{"compound": "Rb4K4Ag4As3P", "space_group": "Cm", "method": "r²SCAN", "RbKAgP–RbKAgAs mixing energy (P21/m endmembers as reference) [meV/atom]": 0.553}
{"compound": "dimagnesium titanate (Mg2TiO4)", "space_group": "P4_122", "system": "point defect As_{Mg} (6-fold site), sublattice concentration 1/8", "method": "vdW-DF", "remark": "doubtful", "calculated maximum bandgap in the neighbourhood of the Fermi energy [eV]": 1.719}
{"compound": "Pb3SnS4", "space_group": "R-3m", "system": "(10-10) surface, 6.0 Å film", "method": "HSE06", "ionisation energy [eV]": 4.64}
{"compound": "BiF2Cl", "system": "(001) film, slab thickness of about 14 Å, indexed in the ordered cell, F atoms nearest the surface replaced with H", "method": "r²SCAN", "ionisation energy [eV]": 6.01}
{"compound": "Al4PAs3(11-20)", "space_group": "P3m1", "system": "4.0 Å thin film", "method": "WC", "ionisation energy [eV]": 5.79}
{"compound": "Ag2PtRhBa8", "space_group": "P2/m", "system": "point defect V_{Ba}^× (next to 2 Ag and 1 Rh), 24 atoms/cell", "method": "r²SCAN", "electronic DOS in a window of about ±0.4 eV centered on the Fermi energy [states/eV per atom]": 0.663}
{"compound": "B1 indium(II) selenide", "system": "point defect Be_{In}, sublattice concentration 1/16", "method": "PBEsol", "substitutional energy [eV]": 0.50}
{"compound": "ZnCa3", "space_group": "Cmcm", "system": "point defect Zn_{i}^×, 24 atoms/cell", "method": "r²SCAN", "largest host-atom relaxation distance [angstrom]": 0.539}
{"compound": "Zr3Hf2C5(1 0 0)", "space_group": "C2/m", "system": "19.0 Å thin film", "method": "SG4", "remark": "doubtful: it includes the strain energy of another functional's geometry", "specific surface energy [J/m²]": 3.99}
{"compound": "Cr5Ta3N4", "space_group": "P4mm", "system": "point defect Mo_{Cr} (site 5 of 5), 10% Mo doping", "method": "MS1", "remark": "doubtful", "electronic DOS in a window of about ±0.4 eV centered on the Fermi energy [states/eV per atom]": 0.287, "spin polarization ratio near the Fermi energy [%]": -16.36, "total magnetization of the cell [μB]": 2.799, "max. atomic spin moment ms [μB]": 2.525}
{"compound": "TiHfGe", "space_group": "P31m", "system": "point defect Zr_{Hf}, sublattice concentration 1/9", "method": "PBEsol", "electronic DOS in a window of about ±0.4 eV centered on the Fermi energy [states/eV per atom]": 0.657}
{"compound": "Pt3Hf2S7Se3", "space_group": "Cm", "system": "sheet, 1-layer slab", "method": "PET-OMat-S+D3(BJ) (machine-learned potential)", "formation energy [eV/atom]": -0.73}
{"compound": "Fe2VNb(1 1 0)", "space_group": "P4/mmm", "system": "7.9 Å thin film", "method": "PBEsol", "remark": "doubtful", "mean distance to the closest neighbouring atom [angstrom]": 2.429, "distance between the top and bottom atomic planes of the slab [angstrom]": 6.075, "minimum interatomic distance [angstrom]": 2.314}
{"compound": "NiScMg(1 0 1)", "space_group": "P4/mmm", "system": "9.1 Å thin film", "method": "LDA", "remark": "doubtful: it includes the strain energy of another functional's geometry", "specific surface energy [J/m²]": 1.59}
{"compound": "ZnNiPdSr", "space_group": "R3m", "method": "MACE-MPA-0 (machine-learned potential)", "volume per atom [Å³/atom]": 21.4}
{"compound": "PtVNb6", "space_group": "I4/mmm", "method": "PBEsol+DMFT", "long-time d-shell moment in the paramagnet (maximum over sites) [μB]": 0.363, "maximum instantaneous local moment of a d shell [μB]": 1.912}
{"compound": "BiInO3", "space_group": "Pna21", "system": "(100) surface, 6.0 Å film", "method": "PBEsol+D3", "EA [eV]": 3.61}
{"compound": "Zn2AgPd6(0 1 0)", "space_group": "Fmmm", "system": "10.9 Å thin film", "method": "HSE06", "electronic DOS in a window of about ±0.2 eV centered on the Fermi energy [states/eV per atom]": 0.257}
{"compound": "Ca2Ni2Ge", "space_group": "C2/c", "system": "(100) surface, 8.9 Å film", "method": "MVS", "E_vac − EF [eV]": 2.89}
{"compound": "CaBa4F10", "space_group": "I4/m", "system": "point defect V_{Ba}^×, 30-atom host supercell, chemical potentials taken from the elemental phases", "method": "SevenNet-l3i5 (machine-learned potential)", "formation energy E_f [eV]": 11.83}
{"compound": "Ti2Hf4CN5", "space_group": "P3m1", "system": "point defect N_{C}^×, 48-atom host supercell, chemical potentials taken from the elemental phases", "method": "HSE06", "remark": "doubtful: it includes the strain energy of another functional's geometry", "formation energy E_f [eV]": -1.41}
{"compound": "HgCuO2(0 1 0)", "space_group": "C2/m", "system": "7.5 Å thin film", "method": "HSE06", "max. atomic spin moment ms [μB]": 0.672}
{"compound": "Al4CoIr2(0001)", "space_group": "R-3m", "system": "13.3 Å thin film", "method": "HISS+SOC", "E_vac − EF [eV]": 4.52}
{"compound": "In4Al2N5As", "space_group": "Cm", "method": "r²SCAN", "electronic DOS in a window of about ±0.4 eV centered on the Fermi energy [states/eV per atom]": 0.066}